Simulation summary

Formula; Symmetry; Case; Theory; Remark; Result
TiCr3Te8; R-3m; -; DFT-HSE06; -; maximum site-projected spin moment 3.232 μB
Cs2TlVF6; -; (110) slab, thickness ≈ 13 Å, Br substituted for the outermost F; DFT-r2SCAN; -; maximum site-projected spin moment 1.639 μB
NbFeS5; P2_1/m; two-dimensional (2D) nanosheet, 1 monolayer; HSEsol; doubtful: the cells may be in different spin or electronic states, so their differences needn't come from the stated change; maximum site-projected spin moment 2.330 μB
CuMnGaS3; P1; -; DFT-r2SCAN; -; maximum site-projected spin moment 4.253 μB
FePd2O6; P-31m; -; PBEsol+SOC; -; "maximum site-projected spin moment 1.782 μB; largest magnitude of the atomic orbital moment μ_L 0.122 μB"
SmTlS2; R-3m; -; HSE12; -; maximum site-projected spin moment 5.325 μB
Gd2Ir2O7; Fd-3m; neutral O interstitial, 44-atom cell; DFT-HSE06; -; maximum site-projected spin moment 6.929 μB
ScAl2N3; P3m1; neutral Sc vacancy (site 2 of 2), 48-atom cell; DFT-r2SCAN; -; maximum site-projected spin moment 0.528 μB
H2MnOCl2; Pnma; (100) surface, 13.3-Å-thick slab; DFT-r2SCAN; doubtful: the result may have an error that comes from the set-up or the analysis; maximum site-projected spin moment 4.380 μB
Cd11InHg4Zn8S24; P3m1; -; vdW-DF-cx; doubtful: the moment doesn't fit the electron count, so bands are partly filled on this k-mesh; maximum site-projected spin moment 0.112 μB
In2GaAl4P7; Imm2; neutral In-site vacancy (VIn), 28 atoms per supercell; DFT-PBEsol; -; maximum site-projected spin moment 0.263 μB
Cu2InFeSe4; I-42m; -; sX-LDA; -; maximum site-projected spin moment 4.362 μB
Pb2FeBiO6; C2/m; (010) surface, 11.3-Å-thick slab; r²SCAN+rVV10; not the ground state; maximum site-projected spin moment 2.330 μB
CaCoC2O6; R-3; -; DFT-PBEsol; -; maximum site-projected spin moment 2.558 μB
MnTe2S6; C2/m; -; DFT (LDA); -; maximum site-projected spin moment 3.113 μB
Ga2B4As3Sb3; P3m1; neutral As on the B site (AsB) (site 2 of 4), 36 atoms per supercell; PBEsol+D3(BJ); -; maximum site-projected spin moment 0.000 μB